Simulation summary

| compound | symmetry | case | theory | remark | result |
|---|---|---|---|---|---|
| C6H6* → cyclo[CCHCHCHCHCH]* + H* on the Ir(111) surface | - | - | harmonic transition-state theory on RPBE//rev-vdW-DF2 | - | log10(k1/s⁻¹), forward step, T = 200 °C 1.6; log10(k1/s⁻¹), forward step, T = 300 °C 3.7; log10(k1/s⁻¹), forward step, T = 400 °C 5.2; log10 of the reverse rate constant in s⁻¹ at 300 °C, per site at unit coverages 7.4; log₁₀ of the surface reaction probability per collision from the gas phase at 300 °C -10.2 |
| elemental silicon-I | - | Fe interstitial (Fe_i), charge 0, spin 1, about Td symmetry, nucleus: Si with 4 Si at 2.36 Å, 6.09 Å from the atom with the most spin, mean of 24 alike | HSE | - | spin-up minus spin-down electron count in the atom's Voronoi cell -0.002 electrons |
| cuprite dicopper oxide | - | Pd incorporated on the Cu sublattice (PdCu) | G0W0@r2SCAN + r2SCAN relaxation energies | spin-orbit coupling matters here, and is left out; less sure for a partly filled d or f shell; a doubtful quasiparticle; not converged with the cell's size; not checked against measurements | (+1/0) charge transition level above the VBM 0.20 eV |
| carborundum (SiC) | F-43m | 1/6[11-2](111) slip, glide set, 3% compressive strain normal to the slip plane, including the work done against the constant normal stress | HSE06 on r2SCAN geometries | not checked against measurements | unstable stacking-fault energy, relaxed only along the normal 3372 mJ/m²; generalised stacking fault energy at complete slip, with relaxation restricted to the normal direction 29.8 mJ/m² |
| amorphous InGaZnO4 with a surface OH concentration of 6.9 per nm² | - | reaction O-H* + O-Zr(C5H5)(NMe2)2* → (O)2Zr(C5H5)(NMe2)* + HNMe2 (later ligand exchange; following O-H* + ZrCp(NMe2)3 → O-Zr(C5H5)(NMe2)2* + HNMe2; the grafted Zr is bonded to two O of the surface), periodic surface cell, 1.16 nm² | r2SCAN+rVV10 | may be largely strain; one patch of a glass that a learned potential made | ΔZPE of reaction (to separated products) -0.05 eV |
| gaseous Ti(NEtMe) | - | name: (ethylmethylamido)titanium | binary-encounter-Bethe (BEB) theory on Hartree-Fock orbitals with an ωB97M-V threshold | not checked against measurements; Hartree-Fock's electronic state may differ from DFT's; a ground state's spin is unsure | total electron-impact ionization cross section at the peak 15.1 Å²; peak position of the electron-impact ionization cross section 68 eV |
| splitting of surface-bound CH2N into surface-bound CH2 and one nitrogen adatom on the (001) face of beta-Mo2N terminated by molybdenum and nitrogen | - | - | rev-vdW-DF2 | - | C–N distance in the transition state, breaking bond 2.17 Å; transition-state imaginary-mode wavenumber with immobile slab atoms, sign dropped 395 cm^-1; net charge on the adsorbate at the saddle point (Bader partitioning) -1.41 e; ΔE_ZPE‡ for the forward reaction -0.10 eV |
| the gas-phase dissociative ionization e⁻ + AlF(NH2) → Al(NH2) + F⁺ + 2 e⁻ | - | - | ωB97M-V//ωB97X-D3(BJ) | not checked against measurements | thermochemical threshold Eth(0 K) 22.16 eV |
| magnesium difluoride (MgF2) | P42/mnm | mode I cleavage on (110), rutile structure, cleaved between atomic layers 0.69 Å apart, both surfaces F-terminated | PBEsol on rescaled r2SCAN geometries | not checked against measurements | ideal work of separation to form two surfaces relaxed with (1×1) periodicity 1.358 J m-2; unrelaxed cleavage energy (total for both faces) 1.762 J m-2; critical stress σc for rigid cleavage, estimated at the r²SCAN peak-stress opening 13.4 GPa |
| Ge(100)-(2×1)-H phase with all dimers doubly occupied as H–Ge–Ge–H | - | band of the antisymmetric deformation of CH3 bonded to N (4 modes per cell) at the reacting site after the step Ge-H* + SiMe3(NMe2) → Ge-NMe2* + SiHMe3, supercell cross-section 1.3 nm² | rev-vdW-DF2 | the product may have lower forms | intensity-weighted band center in the harmonic approximation 1429 cm^-1 |
| gaseous Hf(MeCp)(NMe2)2 | - | name: bis(dimethylamido)(methylcyclopentadienyl)hafnium | ωB97M-V//ωB97X-D3(BJ) | not checked against measurements; more diffuse functions might bind the anion more | adiabatic electron affinity 0.01 eV; vertical detachment energy of the anion 0.09 eV |
| amorphous In-Ga-Zn-O (In:Ga:Zn = 10:1:1) | - | O atom (neighbours Zn at 2.00 Å (which has 4 O), Zn at 2.08 Å (5 O), In at 2.11 Å (4 O), In at 2.15 Å (4 O); 2.41 Å from the defect) at an O vacancy holding one H (charge +1; as H on metal; the missing O was bonded to 4 In; nearest metals In at 2.2 Å, In at 2.2 Å, In at 2.5 Å, In at 3.1 Å and Zn at 3.4 Å) | r²SCAN | such values missed their lab check; a learned potential made the glass | electric quadrupole coupling constant C_Q of the O-17 nucleus 2.12 MHz; EFG asymmetry parameter η 0.49 |
| nitrogen incorporated in place of oxygen in an amorphous oxide of In, Ga and Zn in the atomic ratio 5:1:3 | - | on O site, pre-defect bond distances 2.06 Å to Zn and 2.09/2.12/2.46 Å to In | r²SCAN | a learned potential made the glass; not checked against measurements, and a related check on crystals missed; the RPA puts such levels lower in energy; one site in one model | (+1/−1) charge transition level below the CBM 0.40 eV |
| metallic rhodium (Rh) | Fm-3m | S interstitial at the 60° 1/2⟨110⟩ dislocation, Burgers vector b = 1/2⟨110⟩, ξ = ⟨110⟩, glide on (111), linear defect density of 1 per 8.0 Å | GGA-PBEsol | - | shortest interatomic distance to S at the core 2.14 Å; Löwdin charge on S at the dislocation core 0.34 e; separation between the most favourable binding site and the centre of the dislocation core 4.8 Å; excess Voronoi volume of its most stable site in the clean dislocation core 5.6 % |
| Pb2ZrTiO6 | R3m | Na on Zr's site | DD-RSH-CAM | this charge state isn't settled | nearest-neighbour Na–O distance, charge state -3 2.17 Å; off-center displacement of Na (charge state -3) 0.16 Å |
| gas-phase reaction BH2(CF3) → BH2 + CF3 | - | - | CCSD(T)//PBE0-D3(BJ) | not checked against measurements | bond dissociation enthalpy (BDE) at 298 K 428.9 kJ mol⁻¹ |
| gaseous RuH2(CO)2 | - | name: dicarbonyldihydridoruthenium | binary-encounter-Bethe (BEB) theory on Hartree-Fock orbitals with an ωB97M-V threshold | not checked against measurements; Hartree-Fock's electronic state may differ from DFT's | total electron-impact ionization cross section at the peak 11.6 Å²; peak position of the electron-impact ionization cross section 84 eV |
| clean Si-Co-Si trilayer-terminated CoSi2(111) | - | surface Co atom (bonded to 7 Si, and to Si of the adsorbate; 0.4 Å below the adsorbate-free surface's top heavy atom) beside reacted SiMe2Cl2 (split into C2H6ClSi (on Co) and Cl (on Co and Si)), adsorption density 0.91 nm⁻² | PBEsol ΔSCF on r2SCAN+rVV10 geometries | its lab check passed, but had no case like this; its calibration, in a metal, may not carry over; other products may be lower | binding energy Eb of the cobalt 2p3/2 level with respect to the Fermi energy after calibration to one experimental line 778.60 eV |
| reaction Co(iPr-dad)2(g) + AlI3(g) + 2 H2(g) → CoAl(s) + 4 C2H4(g) + 4 HCN(g) + 3/2 I2(g) + 4 CH4(g) | - | iPr-dad: 1,4-diisopropyl-1,4-diazabutadiene | rev-vdW-DF2 | this method missed its lab check, putting depositions too far uphill | electronic energy of reaction 7.77 eV; Gibbs free energy change at 200 °C for gaseous reactants and products each at 1 bar -0.12 eV; Gibbs free energy change at 300 °C for gaseous reactants and products each at 1 bar -1.63 eV; Gibbs free energy change at 400 °C for gaseous reactants and products each at 1 bar -3.12 eV |
| polar o-ZrO2 with 3.12% of the cations replaced by Ni and 1.56% of the O sites left vacant as compensation | - | cell and ions relaxed to zero stress, single Zr31NiO63 SQS cell, single-domain state, 1 along the long axis, 3 along P measured from the fluorite phase | DFT-LDA | not checked against measurements | elastic stiffness constant C44 80 GPa; elastic stiffness constant C55 85 GPa; elastic stiffness constant C66 117 GPa |
| OH-terminated α-Al2O3(0001) with a bridging-OH coverage of 15.3 per nm² | - | reaction O-H* + SiMe3(NEt2) → O-SiMe3* + HNEt2 (first ligand exchange), periodic surface cell, 1.37 nm² | r2SCAN+rVV10 | this method missed its lab check on barriers | barrier height referenced to the adsorbed state 2.14 eV; transition-state energy relative to the separated reactants 1.34 eV; Eb,rev referenced to the adsorbed products 2.38 eV; effective energy barrier including the desorption step (largest climb from any state to any later state) 2.14 eV |
| one Xe atom on free-standing monolayer h-BN with a four-atom hole (one N and its three neighbours) whose 6 rim atoms are replaced by O | - | in its physisorption well | r2SCAN+rVV10 | - | calculated gap between the highest occupied and lowest unoccupied states at Γ for a sheet supercell of 68 atoms 5.36 eV |
| Hf-for-Al substitution at the (21-30) 180° domain wall of wurtzite-structure AlN | - | IDB* model, kink interval 2½ cells, step mechanism: kink motion, charge: +1, wall area per defect: 82 Å² | PBEsol on r2SCAN+rVV10 geometries | not checked against measurements; uncorrected for its images' field, which can attract the wall | barrier to the wall stepping through the defect in the more favorable direction 0.687 eV; energy barrier for the DW to step through the point defect, hard direction of motion 0.695 eV; overall activation energy for the domain wall to cross the defect, easier direction 1.002 eV; overall migration barrier of the domain wall past the defect in the harder direction 1.019 eV |
| Ga vacancy near the amorphous HfO2/amorphous InGa3Zn2O8 interface | - | depth in a-InGa3Zn2O8 = 3.0 Å, relative to interface 1 | HSE | one site in one model; shallow levels aren't counted; the defect moves or rebonds away from this site; includes a wider rearrangement of the stack | thermodynamically stable charge state with EF at the valence band maximum of amorphous InGa3Zn2O8 3 e; equilibrium defect charge in the n-type limit, EF = EC of amorphous InGa3Zn2O8 -3 e |
| amorphous In-Ga-Zn-O (In:Ga:Zn = 1:3:2) | - | Zn atom (neighbours O at 1.89, 1.89 and 1.93 Å; H at 1.86 Å; nearest metal Zn at 2.86 Å; 1.86 Å from the defect) at interstitial H (charge 0; as H on metal; nearest metals Zn at 1.7 Å, Zn at 1.9 Å, Zn at 2.7 Å, In at 2.8 Å and Zn at 2.8 Å) | LAK on r2SCAN geometries | a learned potential made the glass; the isotropic part lacks core polarization; this form is never the stable one in HSE06 | contact hyperfine coupling to the Zn-67 nucleus -36.6 MHz; smallest-magnitude principal value of the ⁶⁷Zn hyperfine tensor -26.4 MHz; intermediate-magnitude ⁶⁷Zn A-tensor principal component -36.1 MHz; ⁶⁷Zn hyperfine principal value (largest in magnitude) -47.4 MHz |
| amorphous In-Ga-Zn oxide (In:Ga:Zn = 1:1:4) | - | O atom (bonded to 1 Ga and 2 Zn; 3.23 Å from the defect) at an O vacancy (charge 0; the missing O was bonded to 4 Zn; nearest metals Zn at 1.7 Å, Zn at 1.8 Å, Zn at 2.0 Å, Zn at 2.1 Å and Zn at 2.8 Å) | r²SCAN | such values missed their lab check; a learned potential made the glass | electric quadrupole coupling constant C_Q of the O-17 nucleus 3.97 MHz; EFG asymmetry parameter η 0.38 |
| gas-phase reaction WCp2H2 → WCp2H + H | - | - | a collision-limit estimate on ωB97M-V//PBE0-D3(BJ) | not checked against measurements | upper limit of log10 k∞ (k∞ in s⁻¹) at 200 °C -16.5; upper limit of log10 k∞ (k∞ in s⁻¹) at 300 °C -10.7; upper limit of log10 k∞ (k∞ in s⁻¹) at 400 °C -6.5 |
| Pca2₁ Hf0.75Zr0.25O2 with an uncompensated oxygen-vacancy concentration of 3.12% of the O sublattice | - | cell and ions relaxed to zero stress, single Hf24Zr8O62 SQS cell, single-domain state, 1 along the long axis, 3 along P measured from the fluorite phase | r²SCAN | not checked against measurements | elastic stiffness constant C11 373 GPa; elastic stiffness constant C22 395 GPa; elastic stiffness constant C33 372 GPa; elastic stiffness constant C23 126 GPa; elastic stiffness constant C13 108 GPa; elastic stiffness constant C12 146 GPa |
| glassy Ga2O3 | - | Ga atom (neighbours O at 1.82, 1.83, 1.89 and 1.93 Å; nearest metal Ga at 3.08 Å; 2.25 Å from the defect) at interstitial H (charge 0; as H on metal; nearest metals Ga at 1.8 Å, Ga at 2.2 Å, Ga at 2.6 Å, Ga at 2.8 Å and Ga at 3.4 Å) | LAK on r2SCAN geometries | a learned potential made the glass; the isotropic part lacks core polarization; this form is never the stable one in HSE06 | isotropic component of the ⁶⁹Ga hyperfine coupling tensor -96.0 MHz; ⁶⁹Ga hyperfine tensor principal component with the smallest absolute value -92.0 MHz; intermediate-magnitude principal component of the gallium-69 hyperfine interaction -94.0 MHz; principal ⁶⁹Ga hyperfine coupling constant of largest magnitude -102 MHz |
| polar o-HfO2 with 6.25% of the cations replaced by La and 1.56% of the O sites left vacant as compensation | - | (001) layer strained biaxially by -1%, random alloy modelled by a single Hf30La2O63 SQS, no domain walls, long axis as 1 and polarization direction as 3, fluorite taken as the nonpolar reference | r²SCAN | not checked against measurements | elastic stiffness constant C44 93 GPa; elastic stiffness constant C55 86 GPa; elastic stiffness constant C66 124 GPa |
| nickel monoaluminide (NiAl) | Pm-3m | (112) APB, fault vector 1/2[11-1] | RPBE on r2SCAN geometries | the same calculation in r2SCAN missed its lab check | fault energy per unit area 710 mJ/m² |
| gas-phase reaction Ta(NEtMe)5 → Ta(NHMe)(NEtMe)4 + C2H4 | - | - | ωB97M(2)//PBE0-D3(BJ) | not checked against measurements | single-step enthalpy barrier at 298 K 268.0 kJ mol⁻¹ |